| compound | symmetry | system | functional | remark | energy difference ΔE with respect to the unstrained lattice [meV/atom] | stress along the uniaxial loading direction (positive for tension) [GPa] |
|---|---|---|---|---|---|---|
| Pb11Bi | Pmm2 | -1.6% uniaxial strain along [001] | optB88-vdW | doubtful: the k-mesh, or the interpolation on it, may be too coarse | 1.218 | -0.799 |